{"compound": "LiNbO3-type MgTiO3", "space_group": "R3c", "system": "Nb on Ti's site", "method": "DFT-HSE06", "(0/+) thermodynamic transition level above the valence band edge [eV]": 4.40, "(0/+) thermodynamic transition level below the conduction band edge [eV]": 0.71}